We ran DFT-r2SCAN on GaAlRh2Y (No. 42) and found that its electronic DOS in a window of about ±0.4 eV centered on the Fermi energy is 0.458 states/eV per atom, its highest Gamma-point phonon wavenumber of the calculated cell is 361.4 cm^-1 and its ΔE_mix vs. I4/mmm YRh2Ga2 and I4/mmm YRh2Al2 is -7.071 meV atom⁻¹. When ZrCo2In (Immm) is calculated with HISS, the magnetization M is 0.83 Bohr magnetons per atom.